Q: What does a collision-limit estimate on ωB97M-V//PBE0-D3(BJ) give for the gas-phase reaction RuF2 → RuF + F (remark: not checked against measurements; unsure, as CCSD(T) disagrees; spin-orbit coupling is treated only roughly)?
A: The upper-bound log10 k(p→∞) at 200 °C, with k in s⁻¹ is -38.6, the upper-bound log10 k(p→∞) at 300 °C, with k in s⁻¹ is -29.0 and the upper-bound log10 k(p→∞) at 400 °C, with k in s⁻¹ is -22.2.

Q: What does CCSD(T)//ωB97X-D3(BJ) give for the dissociative (e,2e) reaction of gas-phase CH2Cl leading to neutral CHCl and the H⁺ ion (remark: not checked against measurements; a ground state's spin is unsure; spin-contaminated)?
A: The thermochemical reaction threshold ΔE(0 K) is 17.93 eV.

Task: estimate the HSE06 on r2SCAN geometries result for an O atom (bonded to 4 Zn at 1.92 to 2.06 Å) (the lower in coupling of 2 such) in amorphous oxide of In and Zn in the atomic ratio 1:5 (quenched structure 1, no defects) (remark: such values missed their lab check; a learned potential made the glass).
Answer: ¹⁷O quadrupole coupling C_Q (eQV_zz/h) -2.04 MHz

Task: estimate the rev-vdW-DF2 result for Cl on N's site in free-standing monolayer h-BN (remark: a further charge may be stable).
Answer: favored charge state with the Fermi energy at the gap centre 0.00 e

Task: estimate the optB88-vdW//rev-vdW-DF2 result for the reaction SiH2* → SiH* + H* on Rh(111) (remark: not checked against measurements; a bond is so stretched that an adsorbate may be little more than its pieces).
Answer: reaction energy relative to isolated adsorbed species, without coadsorbate interactions -0.60 eV

Task: estimate the ωB97M-V//PBE0-D3(BJ) result for gaseous PCl2.
Answer: multiplicity (2S + 1) of the ground state 2

Q: What does LAK on r2SCAN geometries give for the metal atom (of those within 4 Å) whose 1s level changes most at an O vacancy (charge +2) in amorphous oxide of In and Ga in the atomic ratio 3:1 (remark: such values missed their lab check, which had only other elements; a learned potential made the glass; some sites include a lasting rearrangement of the glass)?
A: The ¹¹⁵In NMR quadrupolar coupling magnitude abs(C_Q), averaged over 12 In sites is 229 MHz, the ¹¹⁵In nuclear quadrupole coupling constant C_Q (absolute value, minimum over 12 indium sites) is 91 MHz, the maximum magnitude of the ¹¹⁵In quadrupolar coupling constant C_Q over 12 In sites is 410 MHz, the spread (1 s.d.) in the absolute value of the nuclear quadrupole coupling constant C_Q of ¹¹⁵In among 12 sites where the atom is indium is 98 MHz, the unsigned ¹¹⁵In QCC (C_Q), avg. of the 7 sites with In–O CN of 5 is 248 MHz and the unsigned ¹¹⁵In QCC (C_Q), avg. of the 3 sites with In–O CN of 6 is 127 MHz.

Task: estimate the r2SCAN+rVV10 result for a surface Ir atom (bonded to 9 Ir, and to Co of the adsorbate; 1.2 Å below the adsorbate-free surface's top heavy atom; one of 2 alike) beside intact adsorbed CoCp(CO)2 on Ir(111)-(2×2) with 0.25 ML of O in fcc sites (surface coverage 0.98 nm⁻²) (remark: partly dissociated, with a bond stretched by over 18%; at best metastable, as a reacted form is lower; a bond of the surface opens).
Answer: shortest Ir–Ir bond length 2.67 Å, length of the longest iridium–iridium bond 2.75 Å and length of the Ir-Co bond to the adsorbed species 2.78 Å

Task: estimate the rev-vdW-DF2//r2SCAN+rVV10 result for an inhibitor layer of HCOOH (bound by HCOOH → CHO2* + ½ H2) on bare Mo(110) slab (1.54 nm² supercell) (remark: r2SCAN+rVV10 missed its lab check on layers' densities and losses).
Answer: reaction energy per additional molecule on increasing the coverage from 0 to 0.7 nm⁻² -2.19 eV, reaction energy per additional molecule on increasing the coverage from 0.7 to 1.3 nm⁻² -2.24 eV, reaction energy per additional molecule on increasing the coverage from 1.3 to 2 nm⁻² -2.10 eV, reaction energy per additional molecule on increasing the coverage from 2 to 2.6 nm⁻² -2.22 eV, reaction energy per additional molecule on increasing the coverage from 2.6 to 3.9 nm⁻² -2.03 eV and reaction energy per additional molecule on increasing the coverage from 3.9 to 5.2 nm⁻² -1.99 eV

Task: estimate the RPBE//rev-vdW-DF2 result for the reaction SiBr3Cl* → SiBr3* + Cl* on Si-terminated Mo3Si(110) (remark: DFT didn't follow the whole path).
Answer: energy of the activated complex relative to the reactant in the gas phase 0.73 eV

Q: What does r2SCAN+rVV10 give for the band of the rock of CH3 bonded to Si (the highest in wavenumber of 3 such; 3 modes per cell) at the reacting site after the step N-H* + SiMe3(NMe2) → N-SiMe3* + HNMe2 on AlN(10-10) with NH2 and H coadsorbed one per site on all first-layer Al and N atoms respectively (cell area 0.9 nm²) (remark: the product may have lower forms)?
A: The minimum harmonic wavenumber among the band's modes is 831 1/cm, the max. harmonic freq. in the band is 846 1/cm, the ω_harm for an E-field along the surface normal is 843 1/cm and the harmonic wavenumber ν̃ probed by an in-plane electric field is 838 1/cm.

Task: estimate the harmonic transition-state theory on optB88-vdW//rev-vdW-DF2 result for the reaction Ti(CH3CH(CH3)O)* → Ti(CH3C(CH3)O)* + H* on Si-terminated C49-TiSi2(021) (axes a < c < b) (remark: the same calculation in rev-vdW-DF2 missed its lab check on barriers; the barrier may be too low, as DFT didn't follow the whole path).
Answer: log10 of the forward rate coefficient in s⁻¹ at 200 °C 3.8, log10 of the forward rate coefficient in s⁻¹ at 300 °C 5.4, log10 of the forward rate coefficient in s⁻¹ at 400 °C 6.5 and log10 of the reverse reaction rate per site in s⁻¹ at unit coverages and 300 °C 7.9

Task: estimate the r2SCAN+rVV10 on r2SCAN geometries result for an added potassium atom in borosilicate glass with B:Si = 4:15 (defect charge +1, ensemble average over cells) (remark: not checked against measurements; the glass is a bond-switching model; a lower path may be missing).
Answer: effective migration barrier over 10 Å, measured from the lowest site 0.83 eV

Task: estimate the GGA-PBEsol result for Te on the C site (Te_C) in 3C-carborundum (net charge: +1, unpaired electrons: 1).
Answer: on-site IFC of Te (isotropic) 23.4 eV/Å²

Q: What does r²SCAN give for an H atom (neighbours Ga at 1.70 Å (which has 3 O), Ga at 1.73 Å (3 O); nearest O at 2.65 and 2.68 Å) at an O vacancy holding one H (charge 0; as H on metal; the missing O was bonded to 2 Ga and 1 Zn; nearest metals Ga at 1.9 Å, Ga at 2.0 Å, Ga at 2.5 Å, Zn at 2.5 Å and Zn at 3.1 Å) in amorphous oxide of Ga and Zn in the atomic ratio 1:5 (remark: a learned potential made the glass; this form is never the stable one in HSE06)?
A: The local s spin magnetization inside the PAW sphere is 0.006 electrons.

Task: estimate the HSE06-D3(BJ)//r2SCAN+rVV10 result for the reaction O-H* + Ru(cymene)(chd) → O-Ru(chd)(cymene·H)* (Ru(cymene)(chd) = (1,3-cyclohexadiene)(p-cymene)ruthenium) at a full inhibitor layer of bis(dimethylamino)dimethylsilane (bound by SiMe2(NMe2)2 + H* → SiC4H12N* + C2H7N; 0.7 per nm²) on methylated a-SiO2 representing SiOCH, with surface densities of 2.8 nm⁻² for Si-CH3 and 1.4 nm⁻² for OH (1.45 nm² supercell) (remark: not checked against measurements; an unconfirmed saddle; one patch of a glass that a learned potential made; the slab may have a lower form).
Answer: transition-state energy referenced to the reactants at infinite separation 1.09 eV, surface reaction barrier starting from the adsorbed state 2.03 eV and E_TS(inhibited) − E_TS(uninhibited), each at its best site 0.25 eV

Q: What does LAK + Landauer transport give for the Σ19 (532)[-111] symmetric tilt grain boundary in CsCl-type NiAl (remark: the same calculation in r2SCAN missed its lab check on pure metals' clean boundaries; may depend on the cell's size)?
A: The specific resistance is 0.551 fΩ m², the mean electron reflection probability is 36.6 % and the Landauer conductance per unit area is 0.6630 ×10¹⁵ S/m².

Q: What does PBEsol (partly with r2SCAN force constants) + Boltzmann transport (3- and 4-phonon and isotope scattering) give for zincblende gallium(III) antimonide (calculated under the RTA at a temperature of 300 K) (remark: the host's gap nearly or wholly closes in this functional)?
A: The phonon frequency at 10% cumulative lattice thermal conductivity is 0.40 THz, the phonon frequency at 50% cumulative lattice thermal conductivity is 1.1 THz and the phonon frequency at 90% cumulative lattice thermal conductivity is 2.2 THz.

Task: estimate the GGA-PBEsol result for HfO2:Pr (Pca2₁, 6.25% cation-site substitution, 1.56% of O sites vacant for charge balance) (cell and ions relaxed to zero stress, single Hf30Pr2O63 SQS cell) (remark: not checked against measurements).
Answer: unit-cell edge length a 5.256 Å, cell length b 5.042 Å and lattice parameter c 5.082 Å

Q: What does rev-vdW-DF2 give for Ru(CH3)(CO) adsorbed on Ru(0001) (remark: some starts fell apart, so it may be short-lived)?
A: The minimum Ru-Ru bond length between adsorbate and surface is 2.37 Å, the shortest C–Ru bond length between adsorbate and surface is 1.99 Å, the longest Ru-C bond length in the adsorbate is 2.07 Å, the longest C-H bond length in the adsorbate is 1.11 Å and the internal C-O bond length of the adsorbate is 1.19 Å.

Task: estimate the r2SCAN+rVV10 on rescaled rev-vdW-DF2 geometries result for the CoAl(110) slab with one S atom substituted at the Al site 4.1 Å below its Al/Co-terminated surface (remark: the same calculation in rev-vdW-DF2 missed its lab check on pure metals; the slab may have a lower magnetic state).
Answer: incorporation energy of S in place of Al (vs. gaseous H2S less H2 for S, crystalline Al for the removed atom) 2.82 eV

Task: estimate the LAK result for Zr5Sb3S in P63/mcm (r2SCAN structure).
Answer: Sharvin conductance per unit area through the (0001) plane 0.388 ×10¹⁵ S/m², Sharvin conductance per unit area through the (10-10) plane 0.246 ×10¹⁵ S/m², Sharvin conductance per unit area through the (11-20) plane 0.250 ×10¹⁵ S/m² and Sharvin conductance per unit area through the (10-11) plane 0.354 ×10¹⁵ S/m²

Task: estimate the ωB97X-D3(BJ) result for the first-order saddle point on the gas-phase potential energy surface for NH3 + cyclo[OSiH2OSiH2] → NH2SiH2OSiH2OH (singlet path; second reactant: a molecular model of a siloxane ring of two Si; surface modeled: silica).
Answer: breaking hydrogen–nitrogen bond distance 1.07 Å, MBO of the breaking H–N bond 0.83, breaking silicon–oxygen bond distance 2.31 Å, MBO of the breaking Si–O bond 0.34, forming H–O bond length 1.62 Å and Mayer bond order of the forming H-O bond 0.17

Task: estimate the LAK on r2SCAN geometries result for silicon (space group Fd-3m) substitutionally doped with germanium to 9.2×10²⁰ atoms/cm³ (1.85 atomic percent) (regularly spaced neutral dopants, constrained to the pristine r2SCAN cell, no SO coupling) (remark: not checked against measurements).
Answer: change in VBM energy due to doping, with the host atom cores as reference 0.014 eV, band-unfolding weight of the VBM state 100 %, percentage contribution of germanium to the valence band maximum (VBM) 3.2 %, change in CBM energy due to doping, with the host atom cores as reference 0.005 eV, retained spectral weight at the conduction band minimum (CBM) 100 % and Ge-projected weight of the conduction-band edge 2.0 %

Task: estimate the ωB97M-V/SMD//B3LYP-D4 result for the aqueous cleavage of the Si-C bond of Si(OH)3-CH2NH2 (a cluster model of a low-k film, as made or after a plasma) by HF2⁻ (with 3 extra explicit water molecules and 1 M etchant, via an associative route) (remark: this method missed its lab check; B3LYP-D4 and ωB97M-V disagree, so the saddle may be misplaced).
Answer: ΔG‡ component at 25 °C from the electronic energy in vacuum 51.5 kJ/mol, contribution of implicit solvation to the free energy of activation at 25 °C 57.6 kJ/mol, zero-point energy contribution to the Gibbs free energy of activation at 25 °C -4.8 kJ/mol, thermal enthalpy contribution to ΔG‡ at 25 °C -0.1 kJ/mol and −TΔS‡ at 25 °C 0.4 kJ/mol

Q: What does r2SCAN+rVV10 with PBEsol's Born charges and ε∞ give for rutile TiO2 with 2 Al for Ti and 1 O vacancy in 8 formula units (lowest arrangement found, (001) film clamped to the lattice of RuO2, space group Cm, the ideal rutile cell's axes a ≤ b, single domain at 0 K and fixed strain) (remark: this method missed its lab check; undoped rutile TiO2 comes out much too soft)?
A: The smallest principal component of the static permittivity tensor is 27.2, the second-largest principal static dielectric constant is 35.5 and the static relative permittivity ε_r (maximum principal value) is 64.3.

Q: What does ωB97M-V//ωB97X-D3(BJ) give for gaseous Rh(OAc)2 (name: bis(acetato)rhodium)?
A: The anion relaxation energy (E_relaxed − E_neutral geometry) is -0.12 eV.

Q: What does r²SCAN give for interstitial F in a stack of monoclinic HfO2(010) between TiN(001) electrodes (2.3 Å inside the electrode from interface 1, 9.4×10¹³ per cm²) (remark: one site in one model; the defect moves or rebonds away from this site; not checked against measurements)?
A: The E^f at E_F of the metal electrode, vs. F2 molecules is 0.87 eV.

Task: estimate the r2SCAN ΔSCF on r2SCAN+rVV10 geometries result for an F atom (bonded to In of the surface; F-surface In 2.09 Å) of reacted ClF3 (split into ClF2O (with O from the slab, on In) and F (on In)) on amorphous InGaZnO4 with 6.9 OH per nm² (coverage 0.86 per nm²) (remark: not checked against measurements; one small patch, and a learned potential made the glass; the surface is metastable, as it has a lower form; other products may be lower).
Answer: F 1s binding energy shift relative to the average over inequivalent F atoms bonded to Cl in gas-phase ClF3 -5.39 eV, initial-state part of the F 1s shift (relative to F bonded to Cl in gaseous ClF3, the mean over its unlike such atoms) -4.15 eV and final-state (screening) part of the F 1s shift (relative to F bonded to Cl in gaseous ClF3, the mean over its unlike such atoms) -1.24 eV

Task: estimate the LAK on r2SCAN+rVV10 geometries result for Se-site-doped 2H-WSe2 (P63/mmc) with an atomic ratio N/(Se + N) of 2.08% (6.7×10²⁰ cm⁻³) (layered crystal in bulk form, neutral dopant superlattice, r2SCAN+rVV10 cell parameters of the undoped host, SOC excluded) (remark: not checked against measurements; its carriers are neither clearly free nor bound).
Answer: magnetic moment per dopant atom 0.73 μ_B, site-projected magnetic moment of N 0.11 μ_B and magnetic moment on the nearest neighbors of N 0.05 μ_B

Q: What does PBEsol ΔSCF on r2SCAN+rVV10 geometries give for a surface O atom (bonded to 3 Al, and to Ga of the adsorbate; 0.1 Å below the adsorbate-free surface's top heavy atom) beside intact adsorbed GaEt3 on clean (0001) face of Al2O3 in the alpha phase (surface coverage 0.73 nm⁻²) (remark: its lab check passed, but had no case like this; at best metastable, as a reacted form is lower)?
A: The BE(O 1s) relative to E_vac of the surface prior to adsorption (single-line experimental calibration) is 536.08 eV and the O 1s chemical shift referenced to the substrate's own O 1s line is 0.61 eV.

Task: estimate the r²SCAN result for cubic carbon in Fd-3m, #227 (under (110)[1-10] shear, all other stress components relaxed).
Answer: shear component of the Cauchy stress at an imposed shear strain of 1.4% 6.96 GPa, shear component of the Cauchy stress at an imposed shear strain of 3.5% 17.4 GPa, shear component of the Cauchy stress at an imposed shear strain of 7% 34.6 GPa, shear component of the Cauchy stress at an imposed shear strain of 10.5% 51.4 GPa, shear component of the Cauchy stress at an imposed shear strain of 14% 67.6 GPa and shear component of the Cauchy stress at an imposed shear strain of 17.5% 83.2 GPa